Relaxed structures from a DFT study of an O vacancy near the interface of orthorhombic HfO2(100) on amorphous SiO2

They can include metastable forms and reference structures, such as a clean host or a free molecule. Learned potentials proposed many of the starting structures, and made any amorphous part.

A periodic cell (Hf50O173Si37, charge +1, net moment 1 μB), relaxed in r2SCAN:
260
Lattice="11.2608 0 0 0.0512 11.2991 0 0 0 25.829" pbc="T T T"
O 9.634 7.996 0.027
O 11.168 10.231 0.028
O 6.709 1.087 0.119
O 2.865 6.023 0.157
O 4.923 7.639 0.202
O 9.274 1.923 0.299
O 0.333 6.777 0.33
O 7.228 8.846 0.27
O 4.843 4.144 0.419
O 2.456 10.935 0.391
Hf 2.405 1.855 0.934
Hf 1.083 4.965 0.948
Hf 9.069 4.131 0.958
Hf 3.548 9.309 1.093
Hf 11.252 8.591 1.195
Hf 6.807 10.701 1.241
Hf 4.613 5.88 1.285
Hf 10.426 0.623 1.429
Hf 5.874 2.8 1.351
Hf 8.19 7.394 1.419
O 8.756 10.711 1.739
O 4.224 1.594 1.768
O 10.865 3.696 1.835
O 6.548 6.191 1.876
O 1.856 8.427 1.889
O 0.954 1.099 2.439
O 7.672 3.326 2.417
O 2.02 3.403 2.417
O 5.321 10.056 2.384
O 8.857 5.596 2.576
O 4.156 7.883 2.64
O 9.896 7.909 2.563
O 6.468 1.02 2.71
O 3.218 5.572 2.661
O 10.998 10.203 2.669
O 0.723 6.109 2.945
O 5.292 3.988 3.034
O 7.482 8.634 3.003
O 3.023 10.669 3.02
O 9.77 1.623 3.112
Hf 4.599 0.516 3.593
Hf 0.266 2.846 3.603
Hf 7.031 5.1 3.642
Hf 2.419 7.302 3.609
Hf 9.244 9.667 3.71
Hf 7.921 1.814 4.01
Hf 3.42 4.061 4.01
Hf 10.27 6.284 4.014
Hf 5.633 8.561 3.957
Hf 1.265 10.842 3.971
O 3.477 1.96 4.448
O 10.297 4.219 4.513
O 5.797 6.498 4.478
O 1.242 8.75 4.495
O 8.062 11.058 4.521
O 0.507 1.29 5.012
O 5.044 10.32 5.008
O 7.268 3.561 5.051
O 2.734 5.808 5.113
O 9.526 8.083 5.05
O 1.668 3.54 5.209
O 8.432 5.81 5.2
O 3.92 8.054 5.237
O 10.672 10.345 5.246
O 6.145 1.299 5.297
O 4.648 4.246 5.722
O 0.166 6.508 5.731
O 6.91 8.79 5.689
O 2.449 11.043 5.719
O 9.119 2.02 5.758
Hf 2.294 1.796 6.261
Hf 9.068 4.075 6.277
Hf 4.552 6.326 6.262
Hf 0.072 8.603 6.251
Hf 6.823 10.857 6.263
Hf 10.321 0.632 6.594
Hf 5.835 2.87 6.647
Hf 1.357 5.113 6.647
Hf 8.084 7.402 6.58
Hf 3.636 9.641 6.597
O 6.395 6.199 7.106
O 1.911 8.513 7.125
O 4.11 1.729 7.176
O 10.894 3.949 7.161
O 8.637 10.782 7.157
O 0.83 1.132 7.584
O 9.864 7.93 7.63
O 5.393 10.202 7.636
O 7.61 3.424 7.705
O 3.147 5.634 7.682
O 8.748 5.662 7.818
O 4.267 7.939 7.838
O 10.999 10.171 7.798
O 6.503 1.149 7.941
O 1.985 3.372 7.913
O 0.765 6.23 8.347
O 7.499 8.52 8.336
O 9.738 1.728 8.426
O 5.238 3.93 8.425
O 3.067 10.769 8.369
Hf 4.724 0.636 8.93
Hf 0.181 2.871 8.927
Hf 6.921 5.197 8.887
Hf 2.499 7.4 8.854
Hf 9.191 9.701 8.854
Hf 1.217 10.786 9.127
Hf 10.167 6.401 9.161
Hf 7.897 1.918 9.323
Hf 3.412 4.024 9.325
Hf 5.678 8.668 9.271
O 1.209 8.728 9.644
O 5.669 6.566 9.677
O 10.268 4.325 9.814
O 8.226 11.208 9.941
O 3.51 1.944 9.968
O 0.62 1.217 10.101
O 2.717 5.814 10.241
O 9.558 8.139 10.219
O 5.136 10.428 10.232
O 10.663 10.34 10.333
O 7.266 3.701 10.395
O 8.374 5.953 10.38
O 3.862 8.166 10.515
O 6.148 1.449 10.588
O 1.587 3.53 10.606
O 4.62 4.279 11.049
O 11.256 6.54 11.005
O 6.961 8.907 10.959
O 9.103 2.196 11.146
O 2.253 10.808 11.105
Hf 4.446 6.378 11.417
Hf 0.13 8.634 11.409
Hf 2.172 1.546 11.482
Hf 9.008 4.259 11.467
Hf 9.954 0.409 11.65
Hf 6.718 10.921 11.63
Hf 1.236 5.262 11.821
Hf 8.208 7.535 11.821
Hf 5.891 3.035 12.07
O 6.362 6.329 12.147
O 1.814 8.2 12.292
Hf 3.344 9.464 12.273
O 10.814 3.983 12.499
O 0.28 1.471 12.62
O 8.45 11.023 12.564
O 3.016 5.779 12.814
O 3.473 1.008 12.937
O 9.877 8.149 12.868
O 10.984 10.286 12.911
O 8.763 5.781 12.976
O 5.171 10.344 13.046
O 6.1 1.253 13.092
O 4.6 7.721 13.142
O 1.917 3.264 13.233
O 7.448 3.775 13.211
Si 0.304 2.878 13.379
O 7.282 8.235 13.543
O 4.558 3.399 13.593
Si 6.08 7.206 13.553
Si 4.797 0.504 13.734
O 0.8 5.827 13.76
Si 10.328 9.253 13.985
Si 7.775 5.133 14.107
O 2.723 9.845 14.159
Si 2.283 6.098 14.295
Si 3.171 3.491 14.361
O 6.448 5.982 14.605
O 0.318 8.7 14.838
O 11.085 2.728 14.882
O 9.191 9.602 15.093
O 2.878 4.859 15.165
O 2.557 7.408 15.175
Si 1.905 8.894 15.152
O 4.785 0.675 15.369
O 2.85 2.339 15.48
O 8.643 4.966 15.477
O 0.432 0.273 15.94
Si 11.073 1.725 16.125
Si 4.118 1.813 16.331
O 9.493 1.515 16.475
O 5.057 3.158 16.507
O 9.409 7.352 16.482
Si 9.178 8.966 16.589
Si 9.36 5.767 16.68
O 1.837 9.486 16.69
O 10.828 5.046 16.899
Si 0.606 10.428 17.124
O 7.502 3.096 17.233
O 0.463 2.567 17.372
O 7.76 9.219 17.383
O 10.433 9.668 17.363
Si 8.637 2.103 17.675
Si 6.027 3.609 17.707
O 3.741 1.363 17.851
Si 11.028 3.874 17.967
O 6.164 5.176 18.095
O 8.738 5.408 18.146
O 0.906 11.298 18.463
O 8.13 0.988 18.672
Si 7.077 8.892 18.843
O 5.612 2.759 19.011
Si 7.402 5.78 18.995
O 5.465 8.935 19.127
O 7.456 7.364 19.187
Si 4.325 1.815 19.314
O 0.29 4.242 19.405
O 1.101 6.771 19.641
O 7.729 9.96 19.876
Si 0.371 10.88 19.933
Si 8.454 0.062 19.98
O 0.609 9.303 19.968
O 10.069 11.159 20.041
O 4.837 0.526 20.117
O 3.335 2.601 20.338
O 3.077 8.464 20.286
O 7.451 5.05 20.424
Si 0.977 5.341 20.39
Si 1.513 8.103 20.489
Si 4.665 8.648 20.535
O 2.464 4.94 20.8
O 1.012 0.408 21.108
O 4.991 4.46 21.094
O 8.029 0.932 21.235
O 5.258 7.354 21.303
Si 3.524 3.877 21.36
O 4.935 9.81 21.627
Si 4.702 0.099 21.685
Si 6.49 4.606 21.659
O 0.086 5.455 21.723
O 1.032 7.873 22.02
O 7.032 3.195 22.19
O 3.287 0.463 22.302
Si 7.219 1.623 22.421
Si 1.715 0.659 22.532
O 5.812 0.857 22.575
O 6.448 5.704 22.848
Si 0.413 6.604 22.837
Si 5.455 6.992 22.881
O 3.377 3.676 22.965
O 1.403 2.145 23.095
O 4.044 6.71 23.595
O 1.273 10.884 23.646
O 10.324 6.803 23.682
O 6.173 8.196 23.719
O 8.12 1.462 23.752
O 1.593 6.211 23.843
Si 2.514 2.861 24.091
Si 2.802 6.968 24.645
O 3.316 1.748 24.918
O 2.629 8.495 25.139
Si 5.861 8.675 25.22
Si 1.157 11.071 25.234
Si 7.909 1.944 25.257
Si 10.128 6.45 25.269
O 1.871 3.593 25.445
O 10.625 4.798 25.498
O 7.408 3.439 25.614
O 5.189 10.102 25.593
O 0.591 1.243 25.739
O 8.585 5.902 25.808

A periodic cell (Hf50O173Si37, charge +1, net moment 1 μB), relaxed in r2SCAN:
260
Lattice="11.2608 0 0 0.0512 11.2991 0 0 0 25.829" pbc="T T T"
O 9.637 8.002 0.035
O 11.17 10.238 0.032
O 6.7 1.105 0.122
O 2.871 6.034 0.12
O 4.928 7.653 0.208
O 9.27 1.929 0.29
O 0.347 6.794 0.315
O 7.237 8.86 0.294
O 4.844 4.156 0.413
O 2.459 10.947 0.383
Hf 2.402 1.864 0.934
Hf 9.071 4.139 0.957
Hf 1.093 4.986 0.955
Hf 3.552 9.32 1.084
Hf 11.252 8.598 1.2
Hf 6.806 10.72 1.242
Hf 5.872 2.813 1.349
Hf 4.608 5.891 1.277
Hf 10.423 0.633 1.429
Hf 8.192 7.399 1.427
O 8.753 10.725 1.745
O 4.222 1.608 1.768
O 10.869 3.71 1.834
O 6.543 6.2 1.875
O 1.862 8.439 1.88
O 0.951 1.108 2.438
O 7.667 3.338 2.415
O 2.019 3.408 2.421
O 5.32 10.067 2.38
O 3.193 5.581 2.635
O 8.855 5.604 2.581
O 4.157 7.891 2.642
O 9.896 7.919 2.569
O 6.464 1.033 2.713
O 10.996 10.213 2.671
O 0.716 6.129 2.941
O 5.284 4.009 3.029
O 7.485 8.638 3.015
O 3.021 10.684 3.018
O 9.767 1.639 3.11
Hf 4.595 0.529 3.593
Hf 0.264 2.858 3.603
Hf 7.028 5.113 3.642
Hf 2.418 7.316 3.607
Hf 9.242 9.678 3.714
Hf 7.919 1.827 4.011
Hf 3.417 4.075 4.004
Hf 10.267 6.296 4.018
Hf 5.633 8.573 3.957
Hf 1.264 10.855 3.971
O 3.478 1.976 4.447
O 10.298 4.232 4.515
O 5.795 6.509 4.48
O 1.242 8.762 4.494
O 8.063 11.071 4.523
O 0.507 1.302 5.012
O 7.267 3.573 5.05
O 5.045 10.333 5.006
O 2.737 5.821 5.103
O 9.526 8.095 5.055
O 1.667 3.554 5.209
O 8.43 5.823 5.204
O 3.919 8.068 5.241
O 10.673 10.357 5.249
O 6.146 1.312 5.3
O 4.647 4.259 5.721
O 0.169 6.523 5.731
O 6.909 8.803 5.694
O 2.452 11.057 5.718
O 9.12 2.034 5.759
Hf 2.294 1.81 6.261
Hf 9.068 4.088 6.279
Hf 4.553 6.338 6.263
Hf 0.072 8.617 6.254
Hf 6.823 10.87 6.264
Hf 10.321 0.645 6.597
Hf 5.833 2.884 6.647
Hf 1.357 5.126 6.647
Hf 8.083 7.416 6.585
Hf 3.637 9.655 6.598
O 6.393 6.213 7.109
O 1.911 8.53 7.128
O 4.111 1.742 7.175
O 10.895 3.966 7.163
O 8.638 10.795 7.16
O 0.831 1.145 7.582
O 9.865 7.943 7.633
O 5.393 10.216 7.634
O 7.609 3.438 7.706
O 3.145 5.65 7.681
O 8.745 5.677 7.824
O 4.266 7.955 7.844
O 11 10.184 7.803
O 6.505 1.163 7.943
O 1.986 3.386 7.913
O 0.765 6.244 8.349
O 7.499 8.536 8.341
O 9.739 1.742 8.428
O 5.237 3.945 8.426
O 3.069 10.784 8.372
Hf 4.727 0.65 8.929
Hf 0.183 2.885 8.929
Hf 6.92 5.21 8.89
Hf 2.499 7.415 8.858
Hf 9.191 9.715 8.858
Hf 1.22 10.797 9.129
Hf 10.167 6.413 9.165
Hf 7.899 1.931 9.326
Hf 3.411 4.04 9.327
Hf 5.678 8.681 9.276
O 5.67 6.58 9.683
O 1.21 8.741 9.651
O 10.264 4.337 9.813
O 8.23 11.223 9.946
O 3.516 1.96 9.97
O 0.631 1.23 10.097
O 2.72 5.832 10.244
O 9.556 8.153 10.223
O 5.147 10.444 10.225
O 10.665 10.355 10.338
O 7.267 3.714 10.396
O 8.374 5.965 10.39
O 3.863 8.184 10.53
O 6.151 1.462 10.591
O 1.589 3.547 10.603
O 11.256 6.555 11.006
O 6.962 8.918 10.967
O 9.106 2.211 11.149
O 4.617 4.294 11.053
O 2.258 10.818 11.116
Hf 4.447 6.395 11.424
Hf 0.124 8.649 11.413
Hf 2.18 1.556 11.481
Hf 9.009 4.272 11.474
Hf 6.714 10.932 11.634
Hf 9.951 0.422 11.655
Hf 1.242 5.283 11.824
Hf 8.204 7.544 11.829
Hf 5.89 3.046 12.069
O 6.361 6.341 12.156
O 1.802 8.212 12.308
Hf 3.33 9.472 12.304
O 10.825 4.001 12.488
O 0.289 1.487 12.612
O 8.446 11.038 12.568
O 3.014 5.809 12.823
O 3.471 1.024 12.948
O 9.877 8.156 12.87
O 10.973 10.299 12.92
O 8.762 5.787 12.995
O 5.164 10.356 13.05
O 6.096 1.264 13.096
O 1.936 3.285 13.221
O 7.448 3.781 13.207
O 4.599 7.733 13.159
Si 0.323 2.898 13.361
O 4.572 3.424 13.6
Si 6.079 7.214 13.564
O 7.279 8.244 13.551
Si 4.795 0.516 13.741
O 0.799 5.841 13.764
Si 10.314 9.263 13.99
Si 7.77 5.13 14.118
O 2.708 9.857 14.192
Si 2.277 6.126 14.306
Si 3.182 3.518 14.361
O 6.449 5.989 14.614
O 11.126 2.759 14.866
O 0.298 8.718 14.856
O 9.16 9.592 15.087
O 2.886 4.885 15.166
O 2.529 7.431 15.206
Si 1.879 8.921 15.193
O 4.779 0.675 15.376
O 2.872 2.371 15.486
O 8.615 4.926 15.5
O 0.389 0.269 15.925
Si 11.085 1.746 16.097
Si 4.125 1.819 16.341
O 9.493 1.592 16.412
O 5.109 3.125 16.543
O 9.364 7.325 16.467
Si 9.128 8.938 16.573
Si 9.341 5.743 16.692
O 1.78 9.525 16.731
O 10.82 5.041 16.903
Si 0.516 10.447 17.137
O 0.496 2.579 17.341
O 7.529 3.018 17.39
O 7.708 9.189 17.363
O 10.372 9.638 17.364
Si 8.747 2.09 17.721
Si 6.045 3.558 17.777
O 3.708 1.372 17.855
Si 11.027 3.857 17.958
O 6.174 5.131 18.142
O 8.742 5.382 18.167
O 0.611 0.085 18.465
O 8.492 0.911 18.731
Si 7.048 8.86 18.831
Si 7.413 5.757 19.027
O 5.596 2.705 19.067
O 5.439 8.857 19.124
O 7.478 7.346 19.185
Si 4.286 1.784 19.333
O 0.25 4.193 19.418
O 1.029 6.724 19.615
O 0.955 9.351 19.824
O 7.645 9.971 19.849
Si 0.381 10.831 19.965
O 4.759 0.461 20.101
Si 8.591 11.25 20.051
O 3.153 8.135 20.345
O 10.078 10.754 20.298
O 3.321 2.588 20.366
Si 0.933 5.304 20.39
O 7.457 5.04 20.464
Si 1.552 8.024 20.452
Si 4.696 8.532 20.552
O 2.43 4.923 20.79
O 1.001 0.438 21.099
O 4.97 4.484 21.09
O 8.09 0.9 21.242
O 5.433 7.323 21.331
Si 3.508 3.884 21.363
O 4.834 9.738 21.619
Si 4.666 0.033 21.67
Si 6.47 4.571 21.673
O 0.064 5.439 21.735
O 0.913 7.905 21.94
O 6.964 3.122 22.147
O 3.28 0.456 22.321
Si 7.213 1.562 22.401
Si 1.706 0.67 22.53
O 5.836 0.739 22.526
Si 0.381 6.628 22.811
O 6.451 5.621 22.909
Si 5.52 6.957 22.915
O 3.37 3.698 22.971
O 1.404 2.157 23.095
O 4.071 6.74 23.578
O 1.253 10.897 23.642
O 10.309 6.811 23.682
O 8.097 1.454 23.75
O 1.605 6.287 23.784
O 6.239 8.159 23.754
Si 2.511 2.875 24.094
Si 2.818 6.995 24.618
O 3.317 1.764 24.92
O 2.651 8.518 25.127
Si 5.882 8.678 25.231
Si 1.154 11.08 25.232
Si 7.902 1.955 25.251
Si 10.131 6.46 25.271
O 1.866 3.605 25.448
O 10.631 4.813 25.503
O 7.41 3.453 25.608
O 5.206 10.109 25.58
O 0.589 1.252 25.738
O 8.587 5.91 25.813

A periodic cell (Hf50O173Si37, charge +2), relaxed in r2SCAN:
260
Lattice="11.2608 0 0 0.0512 11.2991 0 0 0 25.829" pbc="T T T"
O 9.66 8 0.03
O 11.195 10.232 0.042
O 6.72 1.105 0.097
O 2.897 6.026 0.103
O 4.96 7.638 0.21
O 9.291 1.924 0.27
O 0.382 6.806 0.294
O 7.265 8.866 0.294
O 4.88 4.17 0.385
O 2.492 10.947 0.39
Hf 2.409 1.87 0.941
Hf 9.084 4.144 0.944
Hf 1.116 5.002 0.966
Hf 3.578 9.304 1.061
Hf 11.26 8.592 1.212
Hf 6.811 10.724 1.231
Hf 5.886 2.816 1.325
Hf 4.62 5.88 1.29
Hf 10.43 0.634 1.428
Hf 8.205 7.399 1.423
O 8.757 10.736 1.745
O 4.229 1.629 1.773
O 10.878 3.724 1.832
O 6.556 6.211 1.874
O 1.881 8.449 1.863
O 0.949 1.116 2.442
O 7.661 3.349 2.397
O 2.02 3.406 2.429
O 5.312 10.077 2.361
O 3.158 5.587 2.613
O 8.862 5.607 2.578
O 4.165 7.888 2.638
O 9.89 7.929 2.571
O 6.469 1.04 2.702
O 10.996 10.219 2.675
O 0.704 6.157 2.934
O 5.27 4.05 2.999
O 7.481 8.651 3.01
O 3.02 10.703 3.041
O 9.764 1.652 3.104
Hf 4.591 0.544 3.59
Hf 0.255 2.867 3.604
Hf 7.026 5.126 3.634
Hf 2.418 7.333 3.602
Hf 9.235 9.692 3.711
Hf 7.914 1.836 4.004
Hf 3.41 4.088 3.999
Hf 10.26 6.309 4.02
Hf 5.632 8.587 3.951
Hf 1.261 10.867 3.974
O 3.477 1.992 4.457
O 10.296 4.245 4.521
O 5.792 6.524 4.48
O 1.234 8.773 4.49
O 8.056 11.085 4.525
O 0.497 1.317 5.022
O 7.258 3.583 5.039
O 5.04 10.346 5.003
O 2.73 5.834 5.095
O 9.517 8.108 5.056
O 1.662 3.568 5.22
O 8.421 5.836 5.206
O 3.911 8.084 5.238
O 6.136 1.327 5.301
O 10.662 10.372 5.254
O 4.642 4.277 5.716
O 0.16 6.538 5.735
O 6.902 8.82 5.695
O 2.436 11.075 5.733
O 9.111 2.049 5.758
Hf 2.28 1.824 6.265
Hf 9.054 4.1 6.276
Hf 4.541 6.353 6.256
Hf 0.061 8.632 6.253
Hf 6.809 10.885 6.262
Hf 10.311 0.661 6.597
Hf 5.817 2.898 6.645
Hf 1.342 5.142 6.648
Hf 8.072 7.431 6.581
Hf 3.623 9.668 6.596
O 6.377 6.236 7.115
O 1.899 8.54 7.125
O 4.09 1.77 7.188
O 10.876 3.986 7.174
O 8.624 10.822 7.164
O 0.814 1.172 7.609
O 9.848 7.967 7.635
O 5.372 10.238 7.637
O 7.586 3.459 7.705
O 3.128 5.669 7.68
O 8.73 5.694 7.83
O 4.251 7.972 7.848
O 10.989 10.207 7.81
O 1.958 3.412 7.942
O 6.478 1.184 7.952
O 7.482 8.559 8.344
O 9.716 1.771 8.434
O 5.215 3.968 8.435
O 0.747 6.268 8.354
O 3.044 10.802 8.38
Hf 4.694 0.67 8.935
Hf 0.153 2.908 8.938
Hf 6.897 5.232 8.888
Hf 2.479 7.434 8.853
Hf 9.172 9.742 8.855
Hf 1.196 10.839 9.141
Hf 10.149 6.438 9.161
Hf 7.871 1.953 9.322
Hf 3.391 4.062 9.333
Hf 5.662 8.704 9.269
O 5.653 6.604 9.697
O 1.202 8.775 9.654
O 10.254 4.366 9.832
O 8.205 11.25 9.949
O 3.476 1.979 9.987
O 0.572 1.263 10.15
O 9.538 8.176 10.225
O 5.123 10.462 10.231
O 2.696 5.853 10.254
O 10.641 10.38 10.342
O 7.242 3.737 10.405
O 8.352 5.99 10.393
O 3.84 8.203 10.531
O 6.122 1.486 10.602
O 1.571 3.574 10.667
O 11.24 6.582 11.013
O 6.943 8.947 10.973
O 4.59 4.319 11.067
O 2.236 10.866 11.124
O 9.089 2.245 11.152
Hf 4.425 6.417 11.427
Hf 0.108 8.673 11.4
Hf 2.141 1.605 11.508
Hf 8.99 4.296 11.464
Hf 6.7 10.962 11.633
Hf 9.944 0.465 11.655
Hf 8.184 7.576 11.819
Hf 1.217 5.319 11.852
Hf 5.851 3.065 12.07
O 6.343 6.365 12.175
O 1.778 8.247 12.317
Hf 3.314 9.499 12.259
O 10.786 4.054 12.542
O 8.436 11.078 12.569
O 0.233 1.539 12.717
O 2.983 5.854 12.839
O 9.862 8.182 12.873
O 10.964 10.338 12.92
O 3.448 1.108 12.961
O 8.74 5.821 12.999
O 5.123 10.394 13.028
O 6.072 1.294 13.114
O 7.411 3.803 13.213
O 4.577 7.768 13.16
O 1.873 3.341 13.349
Si 0.268 2.963 13.442
O 4.546 3.482 13.623
Si 6.057 7.261 13.567
O 7.265 8.281 13.556
Si 4.76 0.544 13.733
O 0.778 5.901 13.812
Si 10.302 9.298 13.973
Si 7.708 5.169 14.074
O 2.682 9.936 14.146
Si 2.266 6.201 14.328
Si 3.176 3.595 14.418
O 6.428 6.037 14.631
O 0.278 8.788 14.876
O 10.947 2.868 14.957
O 9.149 9.617 15.082
O 2.903 4.981 15.201
O 2.51 7.523 15.215
Si 1.868 9.016 15.164
O 4.737 0.668 15.372
O 8.597 4.953 15.469
O 2.902 2.473 15.577
Si 10.593 1.729 15.984
O 0.327 0.515 16.081
O 9.062 1.197 16.07
Si 4.155 1.827 16.352
O 5.252 3.054 16.534
Si 9.49 5.805 16.465
O 9.408 7.368 16.502
Si 9.169 9.007 16.572
O 1.788 9.704 16.676
O 10.938 5.094 16.76
Si 0.534 10.574 17.176
O 7.765 9.184 17.391
O 10.405 9.719 17.357
Si 8.683 1.726 17.548
O 10.237 2.636 17.562
O 7.643 2.885 17.561
Si 6.147 3.472 17.789
O 3.748 1.386 17.872
Si 10.525 4.235 18.064
O 6.429 5.054 18.057
O 9.056 5.144 18.161
O 0.627 0.153 18.537
O 8.603 0.63 18.655
Si 7.176 8.727 18.851
Si 7.593 5.624 19.031
O 5.611 2.724 19.099
O 7.751 7.205 19.053
O 5.578 8.65 19.126
Si 4.325 1.76 19.357
O 0.146 4.227 19.36
O 1.043 6.706 19.576
O 1.15 9.368 19.788
O 7.758 9.786 19.93
Si 0.472 10.801 20.013
O 4.822 0.423 20.086
Si 8.684 11.094 20.073
O 3.241 7.964 20.311
O 3.374 2.531 20.417
Si 0.938 5.286 20.355
Si 1.63 7.986 20.416
O 10.174 10.619 20.358
O 7.551 4.939 20.465
Si 4.772 8.402 20.542
O 2.422 4.834 20.706
O 1.062 0.422 21.141
O 4.99 4.492 21.068
O 8.155 0.842 21.173
Si 3.531 3.868 21.36
O 5.55 7.246 21.351
O 4.842 9.655 21.549
Si 4.769 11.249 21.647
Si 6.493 4.496 21.664
O 0.092 5.438 21.71
O 0.95 7.896 21.887
O 6.932 3.012 22.069
O 3.357 0.4 22.332
Si 7.267 1.47 22.361
O 5.933 0.584 22.497
Si 1.787 0.647 22.564
Si 0.421 6.633 22.79
O 6.517 5.53 22.909
Si 5.598 6.883 22.941
O 3.394 3.731 22.97
O 1.481 2.141 23.098
O 4.135 6.69 23.574
O 8.138 1.438 23.719
O 1.659 6.292 23.739
O 10.354 6.816 23.667
O 1.31 10.878 23.663
O 6.308 8.092 23.771
Si 2.557 2.89 24.109
Si 2.868 6.979 24.6
O 3.369 1.787 24.936
O 2.712 8.507 25.094
Si 7.928 1.948 25.224
Si 5.918 8.656 25.229
Si 1.182 11.072 25.249
Si 10.16 6.465 25.262
O 1.885 3.609 25.454
O 10.655 4.823 25.5
O 7.438 3.448 25.573
O 5.234 10.09 25.551
O 0.613 1.247 25.737
O 8.607 5.915 25.8
